DFT results

PBEsol on HSE06 geometries predicts that an N dangling bond (backed by two Si) (charge +1; 5.3 Å into the amorphous Si3N4 from the interface; nearest its centre are N at 0.0 Å, N at 1.5 Å and Si at 1.7 Å) in a stack of SiO2/Si3N4 (model 2) (remark: atoms' shifts narrowly missed their lab check; one small model of the interface) has an initial-state N 1s binding-energy shift caused by the defect (one atom 2.8 Å from the defect's centre, the 4th highest in value of 4 sorts there) of 0.31 eV, an initial-state N 1s binding-energy shift caused by the defect (one atom 2.8 Å from the defect's centre, the 3rd highest in value of 4 sorts there) of 0.56 eV, an initial-state N 1s binding-energy shift caused by the defect (one atom 2.8 Å from the defect's centre, the 2nd highest in value of 4 sorts there) of 0.97 eV, an initial-state N 1s binding-energy shift caused by the defect (one atom 2.8 Å from the defect's centre, the highest in value of 4 sorts there) of 1.25 eV, an initial-state Si 2p binding-energy shift caused by the defect (one atom 2.9 Å from the defect's centre) of 1.07 eV and an initial-state N 1s binding-energy shift caused by the defect (one atom 2.9 Å from the defect's centre) of 1.00 eV.
PBEsol on HSE06 geometries predicts that interstitial H (charge +1; 2.5 Å into the GaN from the interface at the N face (000-1) of GaN; nearest its centre are H at 0.0 Å, N at 1.0 Å and Ga at 2.2 Å) in a stack of SiO2/GaN (polar faces) (remark: atoms' shifts narrowly missed their lab check; one small model of the interface) has an initial-state N 1s binding-energy shift caused by the defect (one atom 3.0 Å from the defect's centre) of 0.67 eV, an initial-state N 1s binding-energy shift caused by the defect (mean over 2 atoms 3.2 Å from the defect's centre) of 0.38 eV, an initial-state N 1s binding-energy shift caused by the defect (mean over 3 atoms 3.3 Å from the defect's centre, the lower in value of 2 sorts there) of 0.37 eV, an initial-state N 1s binding-energy shift caused by the defect (one atom 3.3 Å from the defect's centre, the higher in value of 2 sorts there) of 0.40 eV and an initial-state Ga 2p binding-energy shift caused by the defect (mean over 2 atoms 3.3 Å from the defect's centre) of 0.45 eV.
PBEsol on HSE06 geometries predicts that an O vacancy (charge 0; 2.7 Å into the amorphous Si4O5N2 from the interface; nearest its centre are Si at 1.3 Å, Si at 1.4 Å and O at 2.4 Å) in a stack of Si4O5N2 on (001) silicon (remark: atoms' shifts narrowly missed their lab check; one small model of the interface) has an initial-state N 1s binding-energy shift caused by the defect (one atom 2.7 Å from the defect's centre) of 0.10 eV, an initial-state O 1s binding-energy shift caused by the defect (one atom 3.2 Å from the defect's centre) of 0.04 eV, an initial-state Si 2p binding-energy shift caused by the defect (mean over 2 atoms 3.6 Å from the defect's centre) of 0.01 eV, an initial-state O 1s binding-energy shift caused by the defect (mean over 2 atoms 3.7 Å from the defect's centre, the lower in value of 2 sorts there) of -0.05 eV, an initial-state O 1s binding-energy shift caused by the defect (one atom 3.7 Å from the defect's centre, the higher in value of 2 sorts there) of -0.01 eV and an initial-state Si 2p binding-energy shift caused by the defect (one atom 3.7 Å from the defect's centre) of 0.10 eV.
PBEsol on r²SCAN geometries gives interstitial N (0.7 Å outside the electrode's outer plane; nearest its centre are N at 0.0 Å, N at 1.4 Å and Ti at 2.0 Å) in a stack of m-phase ZrO2(010) film between TiN(001) contacts with 5.5 added oxygen atoms per square nanometer (remark: atoms' shifts narrowly missed their lab check; one small model of the interface; includes a wider rearrangement of the stack) an initial-state N 1s binding-energy shift caused by the defect (one atom 3.2 Å from the defect's centre, the higher in value of 2 sorts there) of -0.07 eV, an initial-state O 1s binding-energy shift caused by the defect (one atom 3.2 Å from the defect's centre) of 0.04 eV and an initial-state N 1s binding-energy shift caused by the defect (one atom 3.3 Å from the defect's centre) of 0.08 eV.